DFT results

Compound	Case	Functional	Remark	Energy of the heaped or upright form less the flat-lying form [eV]
Pd5 cluster adsorbed on monolayer MoTe2	unreacted adsorbed state	DFT-PBEsol	the same calculation in r2SCAN+rVV10 missed its lab check	0.01
a 4-atom Pd cluster on W(110), with half a layer of O in threefold hollows (2×1)	unreacted with the surface	RPBE	the same calculation in r2SCAN+rVV10 missed its lab check; a larger cell may hold a lower, longer shape; rests on an intact structure that is metastable against reacting with the surface	1.13
cluster of 2 Zn atoms on Si(111) with each top Si atom bonded to one CH3	unreacted adsorbed state	HSE06+D3(BJ)//r²SCAN+rVV10	the same calculation in r2SCAN+rVV10 missed its lab check	0.16
Pt5 cluster adsorbed on monolayer MoSe2	unreacted adsorbed state	rev-vdW-DF2	the same calculation in r2SCAN+rVV10 missed its lab check; the program warned about an electronic state; the flat form may be barely stable, or a saddle	-1.18
a 3-atom Ag cluster on Mo(110), with half a layer of O in threefold hollows (2×1)	unreacted with the surface	RPBE	the same calculation in r2SCAN+rVV10 missed its lab check	0.25
a 6-atom Ta cluster on Rh(111)	unreacted with the surface	r²SCAN+rVV10	this method missed its lab check; a larger cell may hold a lower, longer shape; the slab's magnetism may be an artefact	0.49
a 4-atom Zn cluster on Ti(0001)	unreacted with the surface	RPBE	the same calculation in r2SCAN+rVV10 missed its lab check; a larger cell may hold a lower, longer shape; the slab's magnetism may be an artefact	0.87
Fe_4 cluster adsorbed on a freestanding MoS2 monolayer with a top-side S vacancy concentration of 1/16	unreacted adsorbed state	r²SCAN+rVV10	this method missed its lab check; rests on an intact structure that is metastable against reacting with the surface; the flat form isn't level	-0.33
cluster of 3 Zn atoms on a single layer of 1T-PtSe2	unreacted adsorbed state	r²SCAN+rVV10	this method missed its lab check	0.00
cluster of 3 Zn atoms on the bare GaN(10-10) surface	unreacted adsorbed state	DFT-PBEsol	the same calculation in r2SCAN+rVV10 missed its lab check; the flat form isn't level	0.41
a 4-atom Zn cluster on Cu(100)	unreacted with the surface	r²SCAN+rVV10	this method missed its lab check; a larger cell may hold a lower, longer shape	1.20
a 4-atom Co cluster on bare IrO2(110)	unreacted with the surface	RPBE	the same calculation in r2SCAN+rVV10 missed its lab check; the thin slab distorts	0.65
cluster of 6 rhenium atoms on the bare (001) face of C54 TiSi2	unreacted adsorbed state	r²SCAN+rVV10	this method missed its lab check; rests on an intact structure that is metastable against reacting with the surface; the thin slab distorts; the surface is metastable, as it has a lower form	0.12
bismuth cluster containing 6 atoms, supported on aluminum(111)	unreacted adsorbed state	r²SCAN+rVV10	this method missed its lab check	0.62
a 6-atom Zn cluster on bare θ-TaN(0001), ending in Ta	unreacted with the surface	r²SCAN+rVV10	this method missed its lab check; a larger cell may hold a lower, longer shape; the program warned about an electronic state; the slab's magnetism may be an artefact	0.47
cluster of 3 Pd atoms on a single layer of 1T-SnS2	unreacted adsorbed state	rev-vdW-DF2	the same calculation in r2SCAN+rVV10 missed its lab check; rests on an intact structure that is metastable against reacting with the surface	2.95